Calculated properties

When FeGa (R-3m, rhombohedral) is calculated with DFT (r2SCAN), the shear modulus of elasticity is 52.6 GPa, the Young's modulus is 139 GPa, the Poisson's ratio is 0.32, the density ρ is 7.85 g/cm³, the bulk modulus B is 129 GPa and the AU is 0.61.
We ran r²SCAN+U on TiNbO4 (I41md) and found that its total magnetic moment per atom is 0.00 μ_B/atom.
We ran r²SCAN+rVV10 on monoclinic TaS3 (P21/m) and found that its Ta 5d PDOS at EF (states/eV/Ta atom) is 0.25 and its S 3p PDOS at EF (states/eV/S atom) is 0.040.
When MgIr2Ga2 (P4/mbm) is calculated with DFT (r2SCAN), the average volume per atom is 15.1 Å³ per atom.
When the 193Ir nuclear gamma resonance (NGR) spectrum of MgHfIr2 (Fm-3m, cubic) is calculated with DFT (r2SCAN), the chemical isomer shift of Ir relative to iridium metal is 0.45 mm/s and the ΔEQ(Ir) is 0.00 mm/s.
We ran DFT (r2SCAN) on MgZrRh2 (Fm-3m) and found that its Fermi-level density of states is 0.23 per eV per atom.
When Ba2ThPuS6 (P2_1/c, monoclinic) is calculated with r²SCAN+rVV10, the opposite-spin valence band edge below the VBM is 0.38 eV and the energy of the other spin channel's band edge above the conduction band minimum is 1.12 eV.
We ran DFT (r2SCAN) on KNpVO6 (C2) and found that its average volume per atom is 17.4 Å³ per atom.